Zr$_{7}$Co$_{3}$ in P6$_{3}$mc, (10$\bar{1}$0) surface, non-spin-polarized
functional: DFT (r2SCAN)
E$_{vac}$ − E$_{F}$: 3.5 eV

UCo$_{2}$Si$_{2}$ in I4/mmm, (1 0 2) surface
functional: DFT (r2SCAN)
E$_{vac}$ − E$_{F}$: 3.8 eV

TiFePt$_{2}$ in I4/mmm, (1 0 2) surface
functional: DFT (r2SCAN)
E$_{vac}$ − E$_{F}$: 4.1 eV

Mg$_{2}$IrCu$_{3}$ in R$\bar{3}$m, (01$\bar{1}$5) surface
functional: DFT (PBEsol)
E$_{vac}$ − E$_{F}$: 4.3 eV

Ti$_{2}$Ta$_{4}$Nb$_{5}$ in P$\bar{1}$, (0 1 $\bar{2}$) surface
functional: DFT (r2SCAN)
E$_{vac}$ − E$_{F}$: 4.0 eV

Ti$_{3}$Fe$_{2}$Si$_{3}$ in P6$_{3}$/mcm, (11$\bar{2}$0) surface
functional: DFT (r2SCAN)
E$_{vac}$ − E$_{F}$: 4.7 eV

Zr$_{6}$Cu$_{7}$Zn$_{16}$ in Fm$\bar{3}$m, (1 0 0) surface
functional: DFT (r2SCAN)
E$_{vac}$ − E$_{F}$: 4.0 eV

MgTi$_{3}$N$_{4}$ in Cmmm, (2 0 1) surface
functional: DFT (r2SCAN)
E$_{vac}$ − E$_{F}$: 2.8 eV

CaZr2Ir2 in I4/mmm, (001) surface
functional: DFT (r2SCAN)
E$_{vac}$ − E$_{F}$: 3.0 eV

Sc$_{2}$RuAl$_{3}$ in P6$_{3}$/mmc, (10$\bar{1}$0) surface
functional: DFT (PBEsol)
E$_{vac}$ − E$_{F}$: 3.6 eV

Sr$_{2}$Rh$_{3}$P$_{3}$ in Immm, (1 1 6) surface
functional: DFT (r2SCAN)
E$_{vac}$ − E$_{F}$: 3.5 eV

SrCu$_{2}$Sn$_{2}$ in C2/m, (4 0 $\bar{1}$) surface
functional: DFT (r2SCAN)
E$_{vac}$ − E$_{F}$: 3.6 eV

SnTe3 in P4/mmm, (210) surface
functional: r²SCAN+rVV10
E$_{vac}$ − E$_{F}$: 4.5 eV

Ti4CuO2 in P-3m1, (10-11) surface
functional: DFT (r2SCAN)
E$_{vac}$ − E$_{F}$: 3.4 eV

La$_{3}$In$_{4}$Ge in I4/mcm, (1 1 2) surface
functional: r²SCAN+rVV10
E$_{vac}$ − E$_{F}$: 3.8 eV

ScFe$_{2}$ in Fd$\bar{3}$m, (3 1 1) surface
functional: DFT (r2SCAN)
E$_{vac}$ − E$_{F}$: 3.7 eV

Cr$_{2}$GaC MAX phase, (10$\bar{1}$0) surface, non-spin-polarized
functional: DFT (r2SCAN)
E$_{vac}$ − E$_{F}$: 4.4 eV

BaPd$_{5}$Sn$_{3}$ in Cmcm, (0 0 1) surface
functional: DFT (r2SCAN)
E$_{vac}$ − E$_{F}$: 3.0 eV

SrAuSn$_{3}$ in I4mm, (1 1 0) surface
functional: DFT (r2SCAN)
E$_{vac}$ − E$_{F}$: 3.7 eV

Cu$_{7}$Ge in P2$_{1}$/m, (2 0 $\bar{1}$) surface
functional: DFT (r2SCAN)
E$_{vac}$ − E$_{F}$: 4.5 eV

Li$_{2}$TaO$_{3}$ in Immm, (1 0 3) surface
functional: DFT (r2SCAN)
E$_{vac}$ − E$_{F}$: 2.2 eV

Ag$_{2}$CoO$_{5}$ in C2/c, (2 0 $\bar{1}$) surface
functional: DFT (r2SCAN)
E$_{vac}$ − E$_{F}$: 6.2 eV

Zr$_{2}$IrAl$_{3}$ in P6$_{3}$/mmc, (10$\bar{1}$0) surface
functional: DFT (r2SCAN)
E$_{vac}$ − E$_{F}$: 3.7 eV

In$_{2}$BiSe in P$\bar{3}$m1, (11$\bar{2}$3) surface
functional: r²SCAN+rVV10
E$_{vac}$ − E$_{F}$: 4.8 eV

YNi2Ga in Pnma, (001) surface, no spin
functional: r²SCAN+rVV10
E$_{vac}$ − E$_{F}$: 3.6 eV

HfTiRe in Imma, (0 3 1) surface
functional: DFT (r2SCAN)
E$_{vac}$ − E$_{F}$: 3.5 eV

Ag$_{3}$Al in Pmmn, (0 1 1) surface
functional: DFT (r2SCAN)
E$_{vac}$ − E$_{F}$: 4.3 eV

RuRh in Pmma, (0 0 1) surface
functional: DFT (r2SCAN)
E$_{vac}$ − E$_{F}$: 4.9 eV

LaNi$_{2}$Al$_{5}$ in Immm, (1 2 1) surface, non-spin-polarized
functional: DFT (r2SCAN)
E$_{vac}$ − E$_{F}$: 4.1 eV

Ni$_{8}$GaAs$_{2}$ in Immm, (0 0 1) surface, non-spin-polarized
functional: DFT (PBEsol)
E$_{vac}$ − E$_{F}$: 4.9 eV

Fe$_{4}$RhGa$_{2}$ in R$\bar{3}$m, (11$\bar{2}$3) surface
functional: DFT (r2SCAN)
E$_{vac}$ − E$_{F}$: 4.4 eV

Ti5Si3C in P63/mcm, (21-32) surface
functional: DFT (PBEsol)
E$_{vac}$ − E$_{F}$: 3.7 eV